{"formula": "Si adatom on Si-terminated fluorite NiSi2(311)", "case": "bulk-truncated surface, most stable termination", "xc": "PBEsol + transition-state theory with r²SCAN vibrations", "remark": "the same calculation in r2SCAN missed its lab check on pure metals' adatoms; a lower path may exist; this ideal face wouldn't be stable in equilibrium", "log10 of the defect's own diffusion coefficient in cm²/s at 300 °C (along [0-11])": -9.7}